{"compound": "monoclinic Mo3ZrTe8", "space_group": "Pm, monoclinic", "system": "Te-site Bi (site 3 of 8), site fraction 1/16", "method": "r2SCAN+rVV10", "remark": "doubtful: it includes the strain energy of another functional's geometry", "substitution energy [eV]": 0.61}
{"compound": "triclinic Bi2Sb4Te9", "space_group": "P1, triclinic", "system": "Te-site As (site 3 of 9), site fraction 1/18", "method": "r2SCAN+D3(BJ)", "substitution energy [eV]": 0.89}
{"compound": "wurtzite cadmium sulphide", "system": "Cd-site In, site fraction 1/18", "method": "DFT-PBEsol", "substitution energy [eV]": 0.76}
{"compound": "hexagonal WMoS4", "space_group": "P-6m2, hexagonal", "system": "S-site Cl (next to 3 W), site fraction 1/16", "method": "DFT-PBE", "remark": "doubtful: it includes the strain energy of another functional's geometry", "substitution energy [eV]": 1.48}